Simulation summary

r2SCAN meta-GGA predicts that AlBAs2 (P-4m2) has a computed smallest direct gap of 0.837 eV.

r2SCAN meta-GGA predicts that Ag1 Ga1 Zr4 (#97) has a density of states within about 0.2 eV of the Fermi level of 1.028 states/eV per atom.

r2SCAN+SOC gives Co1 Ge2 Ir1 (#31) a computed band gap of 0.0 eV.

Measurements on Au1 Cs1 O1 (tetragonal, KAgO type, I-4) find a density of 7.21 g/cm³ (X-ray). r2SCAN meta-GGA predicts that Au1 Cs1 O1 (#63) has a density of 6.223 g/cm³, a mean distance to the nearest neighbour of 2.339 Å, a lattice constant a of 5.810 Å, a lattice constant b of 10.69 Å, a lattice constant c of 5.943 Å and a mean distance from the O site to its 2 nearest neighbours of 2.019 Å.

HSE06 hybrid DFT predicts that Si3 Sn1 (#63) (in the unit cell of GeSi₃) has a computed smallest direct gap of 0.750 eV.

PET-MAD-S 1.6 (machine-learned potential) gives Be1 Cd3 S3 Te1 (#160) (remark: without LO-TO splitting) a top optical phonon of 479 cm⁻¹.

HSE06 hybrid DFT gives Al1 Co2 Ge2 (#164) ((0001) plane strained biaxially by -1%) (remark: without LO-TO splitting) a top optical phonon of 371 cm⁻¹.

DFT (PBEsol) predicts that Al5Ni (P4/mmm) has a density of states within about 0.2 eV of the Fermi level of 0.404 states/eV per atom.